compound, space group, method, remark, theoretical band gap Eg [eV]
tetragonal ErPaN2Se, "I4mm, No. 107", HSE06, 4f levels left out, 2.6
monoclinic Cs3Na2VF9, "C2/m, No. 12", r2SCAN+U, -, 1.5
TlHfPS5, P-1, HSE06, -, 2.7
rhombohedral Na3Ag3P2, "R-3m, No. 166", HSE06, -, 0.8